DFT results

| Crystal | Symmetry | Functional | Volume per atom [Å³ per atom] |
|---|---|---|---|
| Ba2IrBiO6 | P-1 | hybrid DFT (HSE06) | 15.2 |